Crystal & System & measured & Theory & Orientationally averaged effective hole mass (harmonic average) [m_e] & Energy difference ΔE with respect to the unstrained lattice [meV/atom] & Mean biaxial stress (tension positive) [GPa] \\
\hline
hexagonal gallium(III) nitride & ε_biax = -2% in the (0001) plane & unstrained GaN (wurtzite, P63mc): hole mass = 0.8 m_e (approximate) & DFT (r2SCAN) & 0.480 & 13.34 & -9.699 \\